Computed values

Crystal	Case	Method	Remark	ΔE = E_final − E_initial [eV]
oxygen vacancy near the a-SiO2/a-InGaZnO4 interface	6.3 Å into the amorphous InGaZnO4 from interface 2, total charge +2, reaction: H in the O vacancy + H on a nearby anion → the vacancy + H2	HSE06	one path at one site in one model; the end is hardly a minimum; the reactants have a lower arrangement; not checked against measurements	0.71
near-interface Si dangling bond with two C and one N back-bonds at nitrided SiO2 on 4H-SiC(11-20)	0.6 Å into the 4H-SiC from interface 2, total charge 0, reaction: Si• + H2 → Si-H + H	HSE06	one path at one site in one model; the end was held apart, and is no minimum; this method missed its lab check	0.49